Simulation summary

With HISS, we obtain for Pd5 V2(001) surface in C2/c (10.5 Å slab) a density of states within about 0.2 eV of the Fermi level of 0.258 states/eV per atom, a spin polarisation near the Fermi level of 1.58 % and a largest spin moment on one atom of 2.527 μB.